optB88-vdW//rev-vdW-DF2 gives AlF adsorbed on Al/Rh-terminated RhAl(110) (remark: the same calculation in rev-vdW-DF2 missed its lab check on binding energies) a Gibbs free energy change on adsorption (harmonic) at 200 °C and 10 Pa of -1.65 eV, a Gibbs free energy change on adsorption (harmonic) at 300 °C and 10 Pa of -1.41 eV and a Gibbs free energy change on adsorption (harmonic) at 400 °C and 10 Pa of -1.18 eV.
HSE06 on r²SCAN geometries gives an In atom (bonded to 5 O; 2.68 Å from the defect) at interstitial H (charge -1; as H on metal; nearest metals In at 1.8 Å, In at 2.6 Å, In at 2.7 Å, In at 3.0 Å and In at 3.1 Å) in a-In-Zn-O (cation ratio In:Zn = 5:1) (remark: such values missed their lab check, which had only other elements; a learned potential made the glass; usually not the lowest form at this charge) a ¹¹⁵In NMR quadrupolar coupling parameter C_Q of 323 MHz.